NaB2AsO6 (space group P43212) was studied in r2SCAN, where its net spin moment equals 0.00 μB/atom.
Within PBE, SrBrCl (space group Pnma) is found to have a net spin moment of 0.00 μB/atom.
Within r2SCAN, Er2Re2BeSi3 (erbium rhenium beryllium silicide) (space group Cmcm) (remark: 4f moments left out) is found to have a net spin moment of 0.00 μB/atom.
Within PBE+U, Li2MnFeO4 (lithium manganese iron oxide) (space group C2/c) is found to have a net spin moment of 0.00 μB/atom.